Ga₂InN₄Y (P2/m, No. 10); PBEsol; GH: 54.89 GPa; Hill-averaged Young's modulus: 147.6 GPa; Voigt-Reuss-Hill Poisson ratio ν_VRH: 0.345; isotropic aggregate VP: 5.646 km/s; transverse sound velocity vt of the polycrystalline aggregate: 2.749 km/s
2H-GeSi; LDA; GH: 61.76 GPa; Hill-averaged Young's modulus: 149.5 GPa
AgIS₄ (I4₁/a, No. 88); WC; V/N: 26.8 Å3/atom
Au₃CuNi₂Sn₂ (Amm2, No. 38), -3.6% [100] uniaxial strain, lateral dimensions fixed; PBEsol; ⟨dNN⟩: 2.560 Å; minimum distance from Sn to its nearest neighbors: 2.555 Å; distance from Sn to its farthest first-shell neighbor: 2.871 Å
O₆PbSrZr₂ (P4/mmm, No. 123); r²SCAN; E_f: -3.15 eV/atom
BiCuOSe (P4/nmm, No. 129); PET-OMat-S+D3(BJ) (machine-learned potential); lowest Γ-point phonon frequency excluding acoustic modes (imaginary reported as negative): 57.27 1/cm
TbMnBC (Pnma); PBE; lattice parameter along the a axis: 5.291 Å; b: 3.658 Å; unit-cell parameter c: 10.05 Å
Bi₃Ga₂In (P3m1, No. 156), +0.8% (0001) biaxial strain; SevenNet-l3i5 (machine-learned potential); V/N: 35.9 Å3/atom
NbSe₈W₃ (Imm2, No. 44), +3% [001]/[010] shear strain; PBE+D3(BJ); ⟨dNN⟩: 2.541 Å; minimum distance from Se to its nearest neighbors: 2.530 Å; distance from Se to its farthest first-shell neighbor: 2.586 Å
C₂Ge₂Si₃Ta (P3m1, No. 156); GFN1-xTB (tight binding); density of states N(E) averaged over approximately EF ± 0.2 eV: 0.504 states/eV per atom
HfMoSi (Pnma, No. 62); PBE; V/N: 16.6 Å3/atom
MoVS4 (P-6m2); rev-vdW-DF2; density of states N(E) averaged over approximately EF ± 0.2 eV: 0.344 states/eV per atom; spin polarisation in the vicinity of the Fermi level: -32.91 %; maximum spin magnetic moment on a single atom: 0.648 Bohr magnetons
w-boron nitride (P6₃mc, No. 186); PBEsol; lattice parameter along the a axis: 2.542 Å; unit-cell parameter c: 4.205 Å; D_calc: 3.501 g cm⁻³; ⟨dNN⟩: 1.560 Å; minimum distance from B to its nearest neighbors: 1.560 Å; distance from B to its farthest first-shell neighbor: 1.575 Å; vs measured: a = 2.55, c = 4.213 Å (w-BN, 298 K, X-ray structural analysis), density = 3.48 g/cm³ (wurtzite, 300 K)
indium(II) telluride, ultrathin sheet; HSEsol; valence band maximum below the vacuum level: 5.97 eV
WMo3C4 (Imm2); PBEsol; lattice parameter along the a axis: 2.893 Å; b: 11.24 Å; unit-cell parameter c: 5.013 Å; D_calc: 10.59 g cm⁻³; ⟨dNN⟩: 2.181 Å; minimum distance from C to its nearest neighbors: 2.178 Å
AsCl₃Sr₃ (Pm3̄m, No. 221); RPBE+D3; average electron effective mass: 0.44 m_e